DFT results

formula  space group  method  remark  harmonic mean of the directional hole effective masses [m₀]
tantalum(V) oxide  Pmmn  PBE  -  2.308
RbLaAu4O8  I-4  WC  doubtful  3.201
NbTaLi₂O₆  Pmm2  r²SCAN  doubtful  1.558
CdZnSe2  P63mc  LDA+U  -  0.160
HgPbS₂  P3m1  mBJ  doubtful  0.889
ordered Ge₀.₅Si₀.₅O₂  P6₃  WC  -  2.143
Sn₄S₂SeTe  Pm  rev-vdW-DF2  -  0.629
ZnMgSSe  Pmm2  PBEsol+SOC  -  0.412